We ran PET-MAD-S 1.6 (machine-learned potential) on a cubic Ag₂O(111) slab (5.6-Å-thick slab) and found that its γ_surf is 0.69 J m⁻².